First-principles data

| Formula | Symmetry | System | experiment | Functional | Remark | Result |
|---|---|---|---|---|---|---|
| NiYSb | P63/mmc, No. 194 | - | - | TPSS | doubtful: the k-mesh, or the interpolation on it, may be too coarse | density of states within about 0.2 eV of the Fermi level 0.405 states/eV per atom |
| MgTlF3 | Pm-3m | at 4 GPa | - | r2SCAN+SOC | - | volume 13.0 Å³ per atom |
| SbTeCl | C2/m, No. 12 | - | - | LDA | - | theoretical smallest direct gap 1.021 eV |
| SnNb2O6 | C2/c | -1.5% biaxial strain in the (001) plane | - | CHGNet 0.3.0 (machine-learned potential) | - | energy relative to the unstrained cell 2.363 meV/atom; mean in-plane stress, positive in tension -1.809 GPa |
| RuNaF6 | R-3, No. 148 | - | - | SevenNet-l3i5 (machine-learned potential) | doubtful: it relaxed to a cell whose proportions differ from the given one's by over 8% | energy of formation -2.11 eV per atom |
| InTl2CsCl6 | R3, No. 146 | - | - | r²SCAN | - | lowest optical phonon at the zone centre (negative if imaginary) 28.88 cm⁻¹ |
| SnSTe | P3m1, No. 156 | - | - | TASK | - | theoretical band gap 0.00 eV |
| TiIrCdAl | F-43m | - | - | rVV10 | - | energy of formation -0.40 eV per atom |
| AgNi3N | Pm-3m, No. 221 | - | - | LDA (VWN) | - | density of states within about 0.2 eV of the Fermi level 1.057 states/eV per atom; largest spin moment on one atom 0.000 μB |
| double perovskite barium calcium tungstate | Fm-3m, No. 225 | - | - | PBEsol+D3(BJ) | - | lowest optical phonon at the zone centre (negative if imaginary) -104.5 cm⁻¹; mean electronic relative permittivity 4.615; long-wavelength refractive index (mean over directions) 2.148; birefringence (extraordinary less ordinary index) 0.000 |
| ScLiK2I2Br4 | I4/m, No. 87 | -0.75% biaxial strain in the (110) plane | - | PET-OMAD-S (machine-learned potential) | - | energy relative to the unstrained cell 0.389 meV/atom; mean in-plane stress, positive in tension -0.275 GPa |
| gallium niobate | Cmcm, No. 63 | on the lattice of LuNbO4 | - | r²SCAN | - | lowest optical phonon at the zone centre (negative if imaginary) -185.2 cm⁻¹; mean electronic relative permittivity 3.673; long-wavelength refractive index (mean over directions) 1.917 |
| LiBC4N4 | P-43m | - | - | PET-OMat-S (machine-learned potential) | - | volume 17.0 Å³ per atom |
| orthorhombic potassium niobate | - | +0.8% biaxial strain in the (010) plane | KNbO3 (perovskite, Amm2): a = 4.007 Å (on the paper's own axes); unstrained KNbO3 (orthorhombic, Amm2): density 4.617 g/cm³ | r²SCAN | - | lattice constant a 3.998 Å; lattice constant b 5.691 Å; lattice constant c 5.788 Å; density 4.540 g/cm³; mean distance to the nearest neighbour 2.078 Å; shortest distance from O to its first shell of neighbours 1.871 Å |
| MgCdZn3Se5 | Imm2 | - | - | PET-MAD-S 1.6 (machine-learned potential) | - | bulk modulus 55 GPa |
| Ti2CoAl | F-43m | - | - | WC | - | net moment 0.50 μB per atom |
| InAg2PdCo | P3m1, No. 156 | +1.6% biaxial strain in the (0001) plane | - | LDA (VWN) | - | net moment 0.37 μB per atom |
| ZnZr4Hf | P4/mmm, No. 123 | - | - | TM | doubtful: it includes the strain energy of another functional's geometry | energy of formation -0.06 eV per atom |
| Ti2VSi2Ge | Cmmm | - | - | SG4 | - | density of states within about 0.2 eV of the Fermi level 0.601 states/eV per atom |
| Li2Ca3Sr | P4mm, No. 99 | - | - | GGA-PBEsol | - | resistivity times mean free path, ρλ (in the basal plane) 18.95 10⁻¹⁶ Ω m²; resistivity times mean free path, ρλ (along c) 16.10 10⁻¹⁶ Ω m²; Poisson's ratio (Hill average) 0.270; longitudinal speed of sound in a polycrystal 4.031 km/s; transverse speed of sound in a polycrystal 2.264 km/s; elastic Debye temperature 227.4 K |
| In4TeS3 | Pm | - | - | PET-MAD-S 1.6 (machine-learned potential) | - | shear modulus (Hill average) 17.63 GPa; Young's modulus (Hill average) 43.43 GPa; highest zone-centre vibration of the computed cell 318.5 cm⁻¹; energy of mixing from InS and InTe in the Pnnm structure 31.54 meV/atom; Poisson's ratio (Hill average) 0.232; longitudinal speed of sound in a polycrystal 3.096 km/s |
| V2Pb | I4/mmm | on the lattice of Ta2Pb | - | GGA-PBEsol | - | theoretical band gap 0.00 eV |
| Sn2SSeTe2 | C2, No. 5 | - | - | vdW-DF3-opt1 | - | hole mass (harmonic mean over directions) 0.223 m_e |
| Cu6AlIr | P4/mmm, No. 123 | - | - | PET-MAD-S 1.6 (machine-learned potential) | - | elastic constant C44 106.0 GPa; Poisson's ratio (Hill average) 0.340; longitudinal speed of sound in a polycrystal 4.737 km/s; transverse speed of sound in a polycrystal 2.330 km/s; elastic Debye temperature 338.6 K |
| PtBa2Se | P4/mmm, No. 123 | - | - | GLLB-SC | doubtful | hole mass (harmonic mean over directions) 0.412 m_e |
| YGe | P21/m, No. 11 | - | - | r²SCAN | - | lattice constant a 4.287 Å; lattice constant b 3.955 Å; lattice constant c 5.776 Å; density 5.900 g/cm³; mean distance to the nearest neighbour 2.829 Å; mean distance from Ge to its 2 nearest neighbours 2.687 Å |
| W2V3Nb | P3m1, No. 156 | - | - | HSE | - | density of states within about 0.4 eV of the Fermi level 0.819 states/eV per atom; highest zone-centre vibration of the computed cell 303.3 cm⁻¹; energy of mixing from V2W and Nb2W in the P-3m1 structure 37.79 meV/atom |
| germanium ditelluride | I4/mmm, No. 139 | on the lattice of SnTe2 | - | rVV10 | - | mean distance to the nearest neighbour 2.888 Å; mean distance from the Ge site to its 5 nearest neighbours 3.076 Å |
| La3CAs | Pm-3m, No. 221 | on the lattice of La3CSb | - | r2SCAN+D3(BJ) | - | density of states within about 0.2 eV of the Fermi level 0.725 states/eV per atom |
| CuZnSrGe2 | I-4m2, No. 119 | - | - | PET-OMAD-S (machine-learned potential) | - | shear modulus (Hill average) 34.74 GPa; Young's modulus (Hill average) 89.19 GPa; elastic constant C11 127.3 GPa; elastic constant C12 27.68 GPa; elastic constant C13 47.08 GPa; elastic constant C33 120.4 GPa |
| Al2Cu3Ta | P4/mmm, No. 123 | - | - | GGA-PBEsol | - | lowest optical phonon at the zone centre (negative if imaginary) 104.8 cm⁻¹ |
| Al4Re3MnY2C2 | Fmmm, No. 69 | - | - | r²SCAN | - | density 8.123 g/cm³; mean distance to the nearest neighbour 2.328 Å; lattice constant a 8.199 Å; lattice constant b 8.213 Å; lattice constant c 11.21 Å; mean distance from the Re site to its 2 nearest neighbours 2.064 Å |